Simulation summary

Task: estimate the HSE06 on r²SCAN geometries result for an O atom (neighbours Zn at 1.95 Å (which has 3 O), Zn at 1.98 Å (4 O), In at 2.15 Å (6 O), In at 2.34 Å (6 O); 2.83 Å from the defect) at an O vacancy holding one H (charge 0; as H on metal; the missing O was bonded to 1 In, 1 Ga and 1 Zn; nearest metals In at 1.9 Å, Zn at 2.0 Å, Ga at 2.3 Å, In at 2.8 Å and In at 3.5 Å) in InGaZnO$_4$ in the amorphous phase (remark: not checked against measurements; a learned potential made the glass; it may ionize in a larger cell; this form is never the stable one in HSE06).
Answer: ¹⁷O a$_{iso}$ -52.3 MHz, smallest-magnitude principal component of the oxygen-17 hyperfine interaction -42.9 MHz, oxygen-17 principal hyperfine parameter A of intermediate magnitude -43.0 MHz and ¹⁷O hyperfine coupling A$_{zz}$ (largest-magnitude principal value) -71.1 MHz